First-principles data

Within r²SCAN, BaMg6Zn3 [P21/m] is found to have a mean Bader basin volume (Ba) of 29.8 Å³, a mean Bader basin volume (Mg) of 12.0 Å³ and a mean Bader basin volume (Zn) of 43.2 Å³.